Zn2HgS2Te (Imm2) was studied in PBEsol, where its arithmetic mean of the Voigt and Reuss shear moduli equals 23.57 GPa, its isotropic Young's modulus in the Voigt–Reuss–Hill (VRH) scheme equals 62.67 GPa, its ν (Hill average) equals 0.329, its longitudinal sound speed in the polycrystalline material equals 3.886 km s⁻¹, its transverse elastic wave velocity in the polycrystal equals 1.961 km s⁻¹ and its elastic Debye temperature θ_D equals 228.2 K.
The (11-20) surface of MgCd2Se2Te (P3m1) (6.6 Å film) was studied in rMS-RPBEl, where its IP equals 5.53 eV.
Within HSE06, the (010) surface of Sr2Ag2Ga (C2/c) (12.1 Å film) is found to have a calculated energy band gap of 0.00 eV.
An atomically thin sheet of Sn2HfS2Se4 (C2/m) (layer number N = 1) was studied in HSE06+D3, where its EA equals 5.32 eV.
AlSiO3 (P-31m) was studied in PBEsol, where its arithmetic mean of the Voigt and Reuss shear moduli equals 89.02 GPa, its isotropic Young's modulus in the Voigt–Reuss–Hill (VRH) scheme equals 224.5 GPa, its elastic tensor component C11 equals 358.0 GPa, its elastic tensor component C12 equals 95.83 GPa, its elastic tensor component C13 equals 73.42 GPa and its elastic tensor component C33 equals 239.7 GPa.
The (10-10) facet of Al4CuNi (P-3m1) (9.8 Å thick film) was studied in HSE03 (remark: doubtful: it includes the strain energy of another functional's geometry), where its surface energy per unit area equals 1.17 J/m².
TiMnSe4 (C2/m) was studied in r²SCAN+rVV10, where its mean density of states in a window of roughly ±0.2 eV centred on E_F equals 0.281 states/eV per atom, its spin polarisation near the Fermi level equals 66.11 % and its maximum atom-resolved spin moment equals 3.372 μB.
A neutral tin-on-gold antisite in Sn4AuNi (P4/mmm) (24-atom supercell, referenced to the pure elements) was studied in vdW-DF-C09 (remark: doubtful: it includes the strain energy of another functional's geometry), where its energy of formation equals 0.98 eV.
Within r²SCAN+SOC, the (001) facet of W2Ti (I4/mmm) (14.2 Å thick film) is found to have a workfunction of 4.06 eV.
Within r²SCAN, Ta substituting for Re in Ca3ReO6 (P21/c) (1 in 4) is found to have a mean density of states in a window of roughly ±0.4 eV centred on E_F of 0.239 states/eV per atom, a spin polarisation near the Fermi level of 72.57 %, a total spin moment per cell of 2 μB and a maximum atom-resolved spin moment of 0.394 μB.
Within rev-vdW-DF2, GeAsF5 (P1) (remark: doubtful: two programs disagree under rev-vdW-DF2) is found to have a hole eff. mass (directional harmonic avg.) of 3.101 mₑ.
Within MACE-MPA-0 (machine-learned potential), a neutral silicon vacancy (site 2 of 5) in Ge4Si5C3 (P3m1) (48-atom supercell, referenced to the pure elements) is found to have an energy of formation of 2.78 eV.
Nb4Ru5Ni (C2/m) was studied in r²SCAN, where its mean density of states in a window of roughly ±0.2 eV centred on E_F equals 0.644 states/eV per atom.
Bi2Ir (C2/m) was studied in SevenNet-l3i5 (machine-learned potential), where its atomic volume equals 26.4 A^3/atom.
RhNb4Ti4 (I4/mmm) was studied in r²SCAN+D3(BJ), where its mean density of states in a window of roughly ±0.2 eV centred on E_F equals 1.390 states/eV per atom.
A neutral rhodium vacancy in Al8Rh2Ti (Immm) (supercell size: 33 atoms) was studied in r²SCAN+SOC, where its mean density of states in a window of roughly ±0.4 eV centred on E_F equals 0.331 states/eV per atom.
Within r²SCAN, a neutral tungsten vacancy (next to 4 Ga and 6 Si) in GaW2Si3 (P4mm) (24-atom supercell, referenced to the pure elements) is found to have an energy of formation of 3.05 eV.
The (010) facet of La2NSeF (C2/m) (8.1 Å thick film) was studied in HSE06, where its surface energy per unit area equals 0.77 J/m².
Ni4CoFe2 (I4/mmm) was studied in MEAM (force field) (remark: without LO-TO splitting), where its highest optical phonon frequency at Γ equals 308 cm^-1.
Within HSE06, Ti5ScN6 (C2/m) is found to have a mean density of states in a window of roughly ±0.4 eV centred on E_F of 0.303 states/eV per atom.
Within PBEsol, the (001) facet of YS2 (P2_1/c) (11.6 Å thick film) is found to have an EA of 3.93 eV.
Within HSE06, a neutral zirconium-on-calcium antisite in Pd9ZrCa2 (P4/mmm) (supercell size: 24 atoms) is found to have a mean density of states in a window of roughly ±0.4 eV centred on E_F of 0.284 states/eV per atom.
NiUSrBaO6 (F-43m) was studied in PBEsol+SOC, where its maximum atom-resolved spin moment equals 1.433 μB and its maximum absolute site-resolved orbital moment m_orb equals 0.188 μB.
The (0001) facet of WTa3 (R-3m) (5.6 Å thick film) was studied in TM, where its workfunction equals 3.84 eV.